{"formula": "BiMg2Na3O6", "sg": "C2/m", "case": "point defect Cd_Na (site 1 of 2), on 1 of 12 sublattice sites", "xc": "r2SCAN meta-GGA", "cell length a [Å]": 5.451, "cell parameter along the b axis [Å]": 9.459, "unit-cell edge length c [Å]": 5.697, "average distance from the impurity site to the 6 nearest atoms [Å]": 2.348, "ΔV/V (per-atom volumes) [%]": 1.075}